First-principles data

## Zr2PdAl3 in #166
GAM results
formation energy: -0.68 eV atom⁻¹

## Rb3KBr4F4 in Amm2
PBEsol results
formation energy: -1.89 eV atom⁻¹

## Pb3SrTa2O9 in #176
r2SCAN+rVV10 results
formation energy: -2.43 eV atom⁻¹

## Ca2Si3 in #71
PBEsol results
formation energy: -0.40 eV atom⁻¹